Computed values

Within r2SCAN, Sc3Sb2Te [P63/mmc] (+2% uniaxial strain along [1-100]) is found to have an atomic volume of 26 Å3/atom. Within PET-OMat-S (machine-learned potential), In4Al2Sb3As3 [P-4m2] (-2.4% biaxial strain in the (001) plane) is found to have an atomic volume of 30 Å3/atom.